- AuGaGeO5 (Pmma): r²SCAN density 6.59 g/cm³, cohesive energy 4.37 eV/atom
- AuGaTiS$_{4}$ (P6$_{3}$mc, #186): r2SCAN+rVV10 density 5.24 g/cm³, energy above competing phases 136 meV/atom, cohesive energy 4.26 eV/atom, states at Fermi level 0.42 per eV per atom
- TiMoSi$_{2}$ (P2$_{1}$, #4): r²SCAN density 5.68 g/cm³, energy above competing phases 171 meV/atom, cohesive energy 5.39 eV/atom, states at Fermi level 0.38 per eV per atom
- NaPd2Al (P4/mmm): r²SCAN density 6.67 g/cm³, energy above competing phases 22 meV/atom, cohesive energy 3.82 eV/atom, states at Fermi level 0.30 per eV per atom
- ScPtGe2As5 (P-1): r2SCAN+rVV10 density 6.46 g/cm³, energy above competing phases 52 meV/atom, cohesive energy 4.28 eV/atom, states at Fermi level 0.04 per eV per atom
- BeMn3O4 (I-42m): r2SCAN+U density 4.39 g/cm³, energy above competing phases 58 meV/atom
- Ta$_{3}$Ir$_{3}$Bi$_{2}$ (R3m, #160): r2SCAN+rVV10 density 15.86 g/cm³, energy above competing phases 476 meV/atom, cohesive energy 6.62 eV/atom, states at Fermi level 0.37 per eV per atom
- In$_{2}$SiSe$_{5}$ (Pc, #7): r2SCAN+rVV10 density 4.82 g/cm³, energy above competing phases 9 meV/atom, cohesive energy 3.55 eV/atom
- Zr8CoNi5Pd3Pb8 (R3m): PBEsol density 10.34 g/cm³, energy above competing phases 58 meV/atom, states at Fermi level 0.31 per eV per atom
- ZnBe$_{3}$P$_{2}$N$_{6}$ (P1, #1): r²SCAN density 3.91 g/cm³, energy above competing phases 29 meV/atom, cohesive energy 5.02 eV/atom
- cubic HfVPd6 (Fm-3m): r²SCAN density 11.82 g/cm³, energy above competing phases 4 meV/atom, cohesive energy 5.03 eV/atom, states at Fermi level 0.36 per eV per atom
- Sn$_{2}$GeO$_{4}$ (P2$_{1}$, #4): r2SCAN+rVV10 density 5.82 g/cm³, energy above competing phases 57 meV/atom, cohesive energy 4.82 eV/atom
- SmAlSF$_{4}$ (Amm2, #38): r2SCAN+rVV10 density 4.86 g/cm³, energy above competing phases 67 meV/atom, states at Fermi level 0.05 per eV per atom
- Cr$_{2}$Si (Pmmn, #59): r²SCAN density 5.93 g/cm³, energy above competing phases 95 meV/atom, cohesive energy 3.98 eV/atom, states at Fermi level 0.49 per eV per atom
- BaLa$_{2}$Mn$_{3}$N$_{6}$ (C2, #5): r²SCAN density 5.99 g/cm³, energy above competing phases 42 meV/atom, cohesive energy 5.02 eV/atom
- ScHfSi (P4/nmm, #129): r²SCAN density 7.35 g/cm³, energy above competing phases 129 meV/atom, cohesive energy 5.64 eV/atom, states at Fermi level 0.61 per eV per atom
- Si$_{2}$O$_{3}$NH (P3$_{1}$, #144): r2SCAN+rVV10 density 2.55 g/cm³, energy above competing phases 3 meV/atom, cohesive energy 5.87 eV/atom
- Fe$_{2}$AlSb (P4/mmm, #123): r2SCAN+rVV10 density 7.79 g/cm³, energy above competing phases 346 meV/atom, cohesive energy 3.92 eV/atom, states at Fermi level 0.40 per eV per atom
- VMo3N4 (P-6m2): r²SCAN density 8.45 g/cm³, cohesive energy 5.74 eV/atom, states at Fermi level 0.515 per eV per atom
- Sr$_{2}$SnC$_{3}$ (C2/m, #12): r2SCAN+rVV10 density 4.12 g/cm³, energy above competing phases 137 meV/atom, cohesive energy 5.33 eV/atom, states at Fermi level 0.12 per eV per atom
- LiAg2VO4 (C2221): r²SCAN density 5.17 g/cm³, energy above competing phases 28 meV/atom, cohesive energy 4.58 eV/atom
- Mn$_{2}$O(AsO$_{4}$) (C2/c, #15): r2SCAN+U density 4.43 g/cm³, energy above competing phases 34 meV/atom
- CaTlInSb$_{2}$ (R$\bar{3}$m, #166): r2SCAN+rVV10 density 6.15 g/cm³, energy above competing phases 83 meV/atom, cohesive energy 3.00 eV/atom, states at Fermi level 0.11 per eV per atom
- NbSiO4 (P1), no spin: r²SCAN density 3.96 g/cm³, cohesive energy 6.61 eV/atom